DFT results

r2SCAN predicts that V4Zn (No. 139) has a net magnetic moment μ of 0.00 μ_B/atom.